| crystal | symmetry | case | theory | remark | result |
|---|---|---|---|---|---|
| Cl-covered Si(100) at 5.1 Cl atoms/nm², starting from the clean p(2×2) buckled-dimer surface | - | reaction 1/2 Cl2(g) → Cl(surface), 1.18 nm² surface cell | HSE06//r²SCAN+rVV10 | r2SCAN+rVV10 missed its lab check on metals | mean ΔE_rxn from zero up to this coverage -2.67 eV; mean energy change of the reaction on going from 3.4 nm⁻² to this coverage -2.68 eV |
| ZnO (space group P6_3mc) doped with 8.8×10²⁰ cm⁻³ of In replacing 2.08% of the Zn atoms | - | periodic neutral impurities, r2SCAN lattice of the undoped host, spin-orbit coupling neglected | LAK on r²SCAN geometries | not checked against measurements | rigid-band E_F − E_CBM of the pure host at equal electron concentration 1.024 eV; electronic density of states at E_F from the undoped band structure, rigidly filled with the same number of conduction electrons 1.7e+21 per eV per cm³ |
| a-In-Ga-Zn-O (In:Ga:Zn = 10:1:1) containing an H_i defect | - | Δμ = 0 relative to ½H2, E_F = CBM, sample 4 with 177 atoms | r2SCAN | a learned potential made the glass; not checked against measurements | defect formation energy at the lowest-energy site, q = +1 -1.66 eV; formation energy at the most stable site in charge state -1 (hydride only at charge -1) 0.97 eV; lowest formation energy over all sites for a hydroxyl next to two trapped electrons at charge -1 0.45 eV |
| amorphous InGaZnO4 of low density (4.75 g/cm³) | - | Zn atom (bonded to 4 O at 1.94 to 2.01 Å), defect-free, quenched sample 7 | r²SCAN with semicore states | such values missed their lab check; a learned potential made the glass; the sign means little, as η is near 1 | C_Q (e²qQ/h) of ⁶⁷Zn -14.0 MHz |
| H-occupied O vacancy in amorphous In-Zn oxide with In:Zn = 1:3 | - | charge state -1, H bonded to two Zn atoms (1.64 and 1.65 Å), closest O 2.67 Å away from H | r2SCAN | a learned potential made the glass; this method's wavenumbers just missed their lab check | highest harmonic vibrational frequency of H 1719 cm⁻¹; Q_B(H) -0.45 e |
| loss of one O atom from adsorbed CH3O to the W(110) surface, leaving CH3* and O* | - | - | harmonic transition-state theory on RPBE//rev-vdW-DF2 | - | log10 of the forward rate coefficient in s⁻¹ at 200 °C 3.1; log10 of the forward rate coefficient in s⁻¹ at 300 °C 5.0; log10 of the forward rate coefficient in s⁻¹ at 400 °C 6.3; log10 of the reverse rate coefficient in s⁻¹ per surface site at 300 °C, for unit coverages of the reacting species -9.2 |
| bare Ru(0001) surface | - | reaction HfCp(NMe2)3 → C11H22HfN3* + H* (by C-H scission; HfCp(NMe2)3 = (cyclopentadienyl)tris(dimethylamido)hafnium) at a full inhibitor layer of methanethiol (bound by MeSH → CH3S* + ½ H2; 6.3 per nm²), less one molecule per cell,, 1.57 nm² supercell | r²SCAN+rVV10 | the inhibitors move aside, over an unknown barrier | Bader charge on the reacting Ru atom in the transition state 0.06 e; Bader charge on the reacting C atom in the transition state 0.42 e; Bader charge on the reacting H atom in the transition state -0.16 e |
| amorphous SiO2 with 4.1 OH per nm² | - | band of the symmetric Si-Cl stretch of Cl bonded to Si (mixed with the motion of the slab's own bonds; skeletal bend at Si bonded to three Cl and O; one mode per cell) at the reacting site after the step O-H* + SiCl4 → O-SiCl3* + HCl, 1.5 nm² cell | PBEsol | not checked against measurements; one small patch, and a learned potential made the glass; the product may have lower forms; less sure, as it couples to atoms that were held; rough, from few k-points | IR band intensity per simulation cell (sum over both field directions parallel to the surface) 77 km/mol |
| m-HfO2 (011) slab in vacuum (P21/c, 8 cation layers) | - | 4 H2O adsorbed on each surface per 37 Å² cell | LDA on r²SCAN+rVV10 geometries | not checked against measurements; some molecules are loosely bound and turn easily; sensitive to the arrangement of H | magnitude of the vacuum-level step across the film 0.01 eV |
| m-ZrO2 (010) slab in vacuum (P21/c, 6 cation layers) | - | 1 H2O adsorbed on each surface per 27 Å² cell | one-shot HSE06 on r²SCAN+rVV10 orbitals and geometries | not checked against measurements; sensitive to the arrangement of H | ionisation potential shift relative to the clean slab (measured from the bulk valence band maximum, averaged over the two faces) -1.11 eV |
| cubic diamond (C) | - | interstitial C, defect charge of -2 | r2SCAN | such values missed their lab check | initial-state C 1s core-level binding energy shift relative to the pristine crystal for an atom 0.0 Å from the defect center -3.96 eV; initial-state C 1s core-level binding energy shift relative to the pristine crystal for an atom 1.3 Å from the defect center -6.58 eV; initial-state C 1s core-level binding energy shift relative to the pristine crystal for an atom 1.4 Å from the defect center -2.21 eV; initial-state C 1s core-level binding energy shift relative to the pristine crystal for an atom 1.5 Å from the defect center -2.19 eV; initial-state C 1s core-level binding energy shift relative to the pristine crystal for an atom 1.6 Å from the defect center -2.29 eV; initial-state C 1s core-level binding energy shift relative to the pristine crystal for an atom 2.0 Å from the defect center -2.85 eV |
| pristine Mo(110) | - | surface Mo atom (bonded to 10 Mo, and to S of the adsorbate; 0.1 Å above the adsorbate-free surface's top heavy atom; one of 2 alike) beside intact adsorbed HexSH, surface coverage 0.89 nm⁻² | r²SCAN on r²SCAN+rVV10 geometries | at best metastable, as a reacted form is lower | Bader charge on Mo in the ground state 0.12 e; Bader charge on Mo in the core-hole state, including the charge of the hole -0.33 e |
| MgCl2 bulk | R-3m | etch reaction MgCl2(s) + CH3OH(g) → MgCl(OCH3)(g) + HCl(g) | RPBE//r²SCAN+rVV10 | only r2SCAN+rVV10 has a lab check's verdict | overall reaction energy, normalized per atom removed 2.39 eV |
| zinc-blende Ge0.5Si0.5 | - | Ge-site Al, ordered host, defect in charge state -1, excluding free-carrier scattering | PBEsol (partly with r²SCAN force constants) + T-matrix and Boltzmann transport | the same calculation in r2SCAN missed its lab check on dopants that give free carriers; the real, disordered material conducts heat much less well | defect concentration at which κ_latt(300 K) is 10% below its defect-free value 2.2e+19 cm^-3; defect concentration at which κ_latt(300 K) is 50% below its defect-free value 2.8e+20 cm^-3 |
| cubic CoSi2 | Fm-3m | freestanding 3.07-nm-thick (111)-oriented thin film, 30-atomic-layer slab, Si-terminated on both sides, unrelaxed spacing of 0.77 Å to the subsurface Co layer, ordered N adlayer of 8.2 atoms/nm² on the top surface | RPBE on rescaled r²SCAN geometries | this method missed its lab check on elements' work functions | average work function of the top and bottom surfaces 5.22 eV |
| amorphous GaZnO_x (Ga/Zn = 5/1) | - | Ga atom (with a share of the trapped electrons; neighbours O at 1.86, 1.95 and 1.96 Å; H at 1.90 Å; nearest metal Ga at 2.48 Å; 1.52 Å from the defect) at an O vacancy holding one H (charge -1; as H on metal; the missing O was bonded to 3 Ga; nearest metals Ga at 1.5 Å, Ga at 1.7 Å, Ga at 2.1 Å, Ga at 3.2 Å and Ga at 3.4 Å) | LAK on r²SCAN geometries | such values missed their lab check; a learned potential made the glass; metals trap two of the electrons, and in HSE06 such forms are almost never as stable as charge +1; the sign means little, as η is near 1 | quadrupole interaction constant C_Q of the ⁷¹Ga nucleus 24.0 MHz; EFG asymmetry parameter η 0.93 |
| polar orthorhombic (Pca21) ZrO2 with Ge on 6.25% of the cation sites | - | (001) film at 0% biaxial strain, one quasi-random Zr30Ge2O64 cell, uniform polarization reversal through the tetragonal structure | HSE06 on r²SCAN+rVV10 geometries | not checked against measurements | ferroelectric switching barrier 18.6 meV per formula unit |
| amorphous In-Ga-Zn oxide (In:Ga:Zn = 1:1:2) | - | 18 In atoms, defect-free, quenched sample 3 | r2SCAN | not checked against measurements; a learned potential made the glass | site-to-site standard deviation of the initial-state indium 1s core-level shift 0.29 eV; most negative In 1s core-level binding-energy shift from the average (initial-state approximation) -0.65 eV; highest In 1s binding energy shift from the atoms' average in the initial-state approximation 0.40 eV |
| short-circuited Mo(110)/Pca2_1-Hf0.5Zr0.5O2(001)/Mo(110) heterostructure | - | 8 cation planes thick, ordered alloy, bcc Mo strained to fit the film, abrupt single-domain model, polarization counted from cubic fluorite, polarized from bottom to top, with one O vacancy between cation planes 2 and 3 from the bottom, on a site that is threefold in the bulk, one per 79 Å², neutral cell | LDA on r²SCAN+rVV10 geometries | not checked against measurements | uncorrected E_form per vacancy with μ set by O2 at 0 K 6.50 eV |
| Ir(211) with adsorbed cyclo-C(CH2)CHCHCHCH | - | - | detailed balance with unit sticking on optB88-vdW//rev-vdW-DF2 | the same calculation in rev-vdW-DF2 missed its lab check on binding energies | log10 k_des (s⁻¹) at 200 °C -21.6; log10 k_des (s⁻¹) at 300 °C -14.5; log10 k_des (s⁻¹) at 400 °C -9.6 |
| gas-phase dissociative ionization e⁻ + phenol → C6H5O (SMILES Oc1[c]cccc1) + H⁺ + 2 e⁻ | - | - | r²SCAN-D4//ωB97X-D3(BJ) | - | thermochemical threshold at 0 K 18.18 eV |
| amorphous In-Ga oxide (In:Ga = 1:1) | - | O vacancy (charge +1; the missing O was bonded to 1 In and 2 Ga; nearest metals Ga at 1.7 Å, In at 1.9 Å, Ga at 2.6 Å, Ga at 3.3 Å and In at 3.4 Å) | HSE06 | not checked against measurements; a learned potential made the glass | energy of charge state q minus the mean energy of states q−1 and q+1 (q is never stable when positive) 1.68 eV |
| [Co(H2O)6]³⁺(aq) + C2H3N3(aq) ⇌ [Co(C2H3N3)(H2O)5]³⁺(aq) + H2O | - | ligand, in any protonation state: 1,2,4-triazole | PBE0-D3(BJ)/SMD//B3LYP-D4 with 12 explicit outer waters | the same calculation in ωB97M-V/SMD missed its lab check; the method's mean absolute error on like measurements is 2.2 log units | log10 of the stability constant at 25 °C 6.4 |
| SiH2I2 on the Si-terminated (021) facet of TiSi2 in the C49 structure (axis convention a < c < b) | - | - | rev-vdW-DF2 | - | zero-point energy change on adsorption (ΔZPE) 0.01 eV; Bader net charge Q_ads -0.01 e; work-function difference between the surface with and without the adsorbate, one adsorbate per 1.36 nm² -0.13 eV; harmonic ν_max of the adsorbate 2187 cm⁻¹ |
| the gas-phase dissociative electron attachment e⁻ + Ni(N2) → Ni⁻ + N2 | - | - | PBE0-D3(BJ)//ωB97X-D3(BJ) | not checked against measurements | thermochemical threshold at 0 K -0.71 eV |
| rutile SnO2 | P42/mnm | N on O's site, charge +1, spin 1, about Cs symmetry, nucleus: O with 3 Sn at 2.07 to 2.08 Å, 2.73 Å from the atom with the most spin, mean of 2 alike | HSE06 | this charge is never the stable one | ¹⁷O hyperfine coupling (A_xx + A_yy + A_zz)/3 -4.96 MHz; anisotropic ¹⁷O hyperfine coupling constant b (A∥ = a + 2b) -5.73 MHz; C_Q(¹⁷O) 5.84 MHz; EFG asymmetry parameter η 0.08; Voronoi atomic spin population ρ 0.059 electrons; net s-electron spin within the atom's projector augmented-wave sphere 0.002 electrons |
| reaction Al(N(CH3)2)2(iPr-amd)* → Al(N(CH3)2)2* + iPr-amd* on Al-terminated θ-CuAl2(001) | - | iPr-amd: N,N'-diisopropylacetamidinate | RPBE//rev-vdW-DF2 | the surface itself rearranges; a much lower path may exist; DFT didn't follow the whole path | reaction barrier measured from the adsorbed reactant 2.29 eV; transition-state energy relative to the gas-phase reactant 2.18 eV |
| beta-Si3N4 | - | complex formed by a vacancy on the N sublattice and a vacancy on the Si sublattice, charge 0, spin 1/2, on the N site with 3 Si at a mean 1.73 Å, about Cs symmetry, nucleus: N with 2 Si at 1.62 to 1.63 Å, 3.06 Å from the atom with the most spin, mean of 2 alike | HSE06 | - | isotropic part of the nitrogen-14 hyperfine tensor 7.63 MHz; dipolar hyperfine coupling T of ¹⁴N (A∥ = A_iso + 2T) 2.91 MHz; quadrupolar coupling constant C_Q for nitrogen-14 -0.84 MHz; EFG asymmetry parameter η 0.82; Voronoi atomic spin population ρ 0.055 electrons; net s-electron spin within the atom's projector augmented-wave sphere 0.003 electrons |
| gas-phase ion-pair formation e⁻ + SeH(OEt) → Se(OEt)⁺ + H⁻ + e⁻ | - | - | CCSD(T)//ωB97X-D3(BJ) | not checked against measurements | thermochemical threshold at 0 K 10.83 eV |
| gas-phase addition of H2O to MoO2I2 to form MoO(OH)2I2 | - | - | ωB97X-D3(BJ) | - | Hirshfeld (stockholder) charge of molybdenum in the product 0.81 e |
| isolated neutral Li–Li atom pair | - | Φ = V/V_C, with V_C the bare-nucleus Coulomb repulsion, lowest electronic state found | scalar-relativistic r²SCAN | not checked against measurements | interatomic screening function at 0.6 Å separation 0.135; interatomic screening function at 0.7 Å separation 0.0994; interatomic screening function at 0.8 Å separation 0.0754; interatomic screening function at 0.9 Å separation 0.0595; interatomic screening function at 1 Å separation 0.0489; interatomic screening function at 1.1 Å separation 0.0416 |
| wurtzite GaN | P63mc | Al on Ga's site next to interstitial F, charge -1, atom: F with 1 Al at 1.81 Å, 2 Ga at 2.00 to 2.01 Å and 3 N at 2.27 to 2.34 Å, part of the defect | PBEsol ΔSCF on r²SCAN geometries | such values missed their lab check, which had only other elements | F 1s core-level shift with respect to F_N in the +2 charge state -2.84 eV |